cesium tetrafluoroaurate (CsAuF$_{4}$) [Immm, #71] was studied in r²SCAN, where its max. phonon frequency equals 627 cm⁻¹, its zone-center wavenumber ν$_{LO}$ of the highest longitudinal mode equals 627 cm⁻¹, its mean phonon frequency equals 227 cm⁻¹, its Debye temperature from the mean lattice vibrational frequency equals 436 K, its largest gap in the vibrational density of states (VDOS) equals 275 cm⁻¹ and its ZPE equals 42.3 meV per atom.

Electrons as charge carriers in YBiSn$_{2}$O$_{7}$ [Imma, #74] was studied in HSE06 + spin-orbit coupling, where its maximum S²σ/τ at 300 K for abs(S) ≥ 100 μV/K equals 3.2 ×10¹⁰ W/(m K² s).